DFT results

| Crystal | Space group | Theory | Remark | Result |
|---|---|---|---|---|
| Tb2Ni3Ir | R-3m | DFT-r2SCAN | 4f moments left out | magnetic moment per atom 0.00 μB/atom |
| BaScPb | I4/mmm | r2SCAN+rVV10 | - | ΔEf -0.61 eV atom⁻¹ |
| Ni4ZnB4 | Pmmn | DFT-r2SCAN | - | ΔEf -0.20 eV atom⁻¹ |
| K4Ca(CN2)3 | R-3m, No. 166 | r2SCAN+U ΔSCF, scaled to measurement | - | estimated position of the lowest-energy 4f–5d absorption of divalent europium 2.66 eV |
| GaAl3As4 | P3m1, No. 156 | HSE06+D3 | - | decomposition energy (negative if stable) 10 meV per atom |
| La2Rh2Ga | Cmce, No. 64 | DFT-r2SCAN | - | cell volume per atom 22.1 Å³ per atom |
| β-oxovanadium(V) phosphate | Pnma, No. 62 | DFT-r2SCAN | - | calculated direct band gap 2.11 eV |
| CsAl7 | R-3m, No. 166 | DFT-PBE | - | magnetic moment per atom 0.00 μB/atom |